First-principles data

## pyrrole adsorbed on bare RuO2(110), non-dissociative adsorption, θ = 0.85 nm⁻²
vdW-DF2 results
shortest adsorbate–surface C–O distance: 1.39 Å

## CF3 adsorbed on hydroxylated monoclinic ZrO2(-111), with 4.5 bridging OH per nm², coverage 0.75 per nm², intact
r2SCAN+rVV10 results
remark: the gap nearly closes, so it's sensitive to the cell and method; a bond of the surface opens
shortest adsorbate–surface C–O distance: 1.29 Å
O-H(surf)···F hydrogen bond length (shortest, H···F): 2.13 Å
largest-magnitude change in C-F bond length on adsorption (signed): 0.069 Å

## benzene adsorbed on Ir(111), with a quarter layer of O in fcc hollows (2×2), non-dissociative adsorption, θ = 0.98 nm⁻²
vdW-DF2 results
remark: a bond of the surface opens
shortest adsorbate–surface C–O distance: 1.43 Å